Simulation summary

With PET-MAD-S 1.6+D3(BJ) (machine-learned potential), we obtain for LiBaTeF (P4/nmm) a polycrystalline shear modulus in the Voigt-Reuss-Hill approximation of 25.62 GPa, a Young's modulus E in the Hill approximation of 63.35 GPa, a c11 of 85.31 GPa, a c12 of 14.58 GPa, a c13 of 28.18 GPa and a c33 of 51.95 GPa.
With MACE-MPA-0 (machine-learned potential), we obtain for Ti5Ta4Ir (P4/mmm) a polycrystalline shear modulus in the Voigt-Reuss-Hill approximation of 28.01 GPa, a Young's modulus E in the Hill approximation of 79.00 GPa, a c11 of 174.2 GPa, a c12 of 154.4 GPa, a c13 of 126.1 GPa and a c33 of 169.1 GPa.
With PET-OMat-S (machine-learned potential), we obtain for Mg8Al (I4/mmm) a polycrystalline shear modulus in the Voigt-Reuss-Hill approximation of 17.34 GPa, a Young's modulus E in the Hill approximation of 45.03 GPa, a c11 of 63.50 GPa, a c12 of 22.60 GPa, a c13 of 26.57 GPa and a c33 of 56.24 GPa.
With r2SCAN+rVV10, we obtain for Li2ReBr6 (P-31m) (remark: not the ground state) a polycrystalline shear modulus in the Voigt-Reuss-Hill approximation of 8.97 GPa, a Young's modulus E in the Hill approximation of 22.74 GPa, a c11 of 45.87 GPa, a c12 of 11.69 GPa, a c13 of 4.49 GPa and a c33 of 23.57 GPa.